Simulation summary

Calculations on Mn$_{2}$ZrSnO$_{6}$ (R3, #146) with DFT-PBE (remark: not the ground state) yield a largest local spin magnetic moment μ$_{spin}$ of 4.445 μ_B and an alloy formation enthalpy from the R3c parent compounds MnZrO$_{3}$ and MnSnO$_{3}$ of 1.805 meV atom⁻¹.

With DFT-PBE, we obtain for a neutral Te vacancy (next to 4 La and 1 Lu) in a sheet of LuLaTe6 (32-atom cell) a thickness between the outermost atoms of 9.339 angstrom, a mean outward relaxation of the nearest neighbours around the defect of 0.124 angstrom and a displacement d$_{max}$ of the most displaced host atom of 0.247 angstrom.

Calculations on an isolated sheet of TlGaSSe (P3m1, #156) (2L) with HSE06@PBE (remark: doubtful) yield an electron affinity (EA) of 4.6 eV.

Calculations on Fe at a substitutional site (Fe$_\text{Co}$) in hcp Co (site fraction 1/36) with MACE-MPA-0 (machine-learned potential) yield a ΔE$_{sub}$ of 0.1 eV.

Calculations on the (100) surface of Co2HfSi2 (I4/mmm) (5.5 Å film) with MACE-MPA-0 (machine-learned potential) yield a surface energy per unit area of 2.4 J m⁻².

Calculations on a (001)-oriented MnP-type PdGe surface (9.5-Å-thick slab) with DFT-PBEsol yield a calculated band-gap energy of 0.0 eV.

Calculations on a (100)-oriented C54 TiSi$_{2}$ surface (3.6-Å-thick slab) with DFT-PBE yield an avg. NN distance r$_{NN}$ of 2.465 angstrom, a film thickness (nucleus to nucleus) of 2.208 angstrom and a smallest interatomic separation of 2.450 angstrom.

With SevenNet-l3i5 (machine-learned potential), we obtain for a (0001)-oriented ScInO$_{3}$ surface (R$\bar{3}$, #148) (19.1-Å-thick slab) a surface energy per unit area of 1.0 J m⁻².